HSE06 predicts that In2GaAl2Sb5 (I-4m2) has a computed direct gap Eg,dir of 0.975 eV.
DD-RSH-CAM predicts that Al1 Cu1 Se4 Sn1 (No. 82) (under biaxial strain of +2% in the (001) plane, other dimensions fixed) has a computed direct gap Eg,dir of 2.228 eV.
In experiments on unstrained GaN (β, F-43m), the band gap is 3.23 eV (300 K, direct). r2SCANh gives β-gallium nitride (-0.8% (001) biaxial strain) a computed direct gap Eg,dir of 2.867 eV.
vdW-DF-C09 predicts that ordered RbMgP0.5Sb0.5 (No. 99) has a computed direct gap Eg,dir of 1.147 eV.